{"formula": "interstitial O in amorphous In-Ga-Zn oxide (In:Ga:Zn = 5:1:6)", "case": "at a site where it rests at charge 0 as a peroxide ion, with O bonded to In at 2.17 Å, Zn at 2.21 Å, In at 2.55 Å, and O bonded to In at 2.13 Å, In at 2.38 Å, In at 2.41 Å", "xc": "DD-PBE0", "remark": "a learned potential made the glass; not checked against measurements, and a related check on crystals missed; a single hole may be bound too weakly; one site in one model; a lower form of another sort isn't counted", "transition level ε(-/2-) measured down from the CBM [eV]": 1.75, "transition level ε(-/2-) measured from the VBM [eV]": 1.08}
{"formula": "Hf0.5Zr0.5O2:(Y,W) in the polar Pca2₁ phase, on 12.5% and 6.25% of cation sites respectively", "case": "no applied stress, Hf13Zr13Y4W2O64 quasirandom supercell (one configuration), homogeneous reversal via polar-spacer layer interchange", "xc": "DFT (PBEsol)", "remark": "the same calculation in r2SCAN+rVV10 missed its lab check; real films switch at far lower fields", "forward intrinsic coercive field (maximum-slope estimate from the switching path) [MV/cm]": 11.9, "intrinsic coercive field from the maximum slope of the switching path, backward [MV/cm]": 6.6}
{"formula": "reaction H2* → 2 H* on Ru(10-15) precovered with 1.2 cymene per nm²", "case": "1.69 nm² cell, cymene: p-cymene", "xc": "RPBE//rev-vdW-DF2", "remark": "not checked against measurements; an adsorbed state may be short-lived; it may split as it lands", "energy change of the surface reaction, each species adsorbed on its own [eV]": -1.04}
{"formula": "4H-SiC (P63mc) with Zn on 6.25% of the Si sites (3.0×10²¹ cm⁻³)", "case": "periodic array of neutral dopants, site beside 4 C (hexagonal), at the undoped r2SCAN lattice, site symmetry 3m, no spin-orbit coupling", "xc": "LAK on r²SCAN geometries", "remark": "not checked against measurements; another form is close in energy, and other methods may prefer it; its carriers are neither clearly free nor bound", "ΔE_CBM (doped minus undoped, host cores aligned) [eV]": 0.268, "unfolded weight at the conduction band edge E_c [%]": 93, "Zn-projected weight of the conduction-band edge [%]": 2.5, "CBM exchange splitting ΔE_ex (minority − majority) [eV]": 0.010}